Computed values

At the DFT (PBEsol) level, YSc2Ga3N6 (space group C2) (+1% biaxial strain in the (010) plane) shows an atomic volume of 11.1 Å^3/atom.

According to DFT (PBEsol), tetragonal Nb-Mo compound NbMo₄ (space group I4/mmm, #139) (remark: doubtful) has a DOS within ~0.2 eV of EF of 0.886 states/eV per atom.

At the DFT (r2SCAN) level, orthorhombic LaScO3 (space group Pnma) (+4.5% uniaxial strain along [100], other dimensions held) (remark: without LO-TO splitting) shows a highest Γ-point phonon frequency of 623 cm⁻¹.

In the lab, HfO2 (monoclinic, P21/c) shows a highest zone-centre phonon of 774 cm⁻¹ (highest Raman-active mode, Raman spectroscopy). According to DFT (PBEsol), rutile HfO₂ (remark: without LO-TO splitting) has a highest Γ-point phonon frequency of 799 cm⁻¹.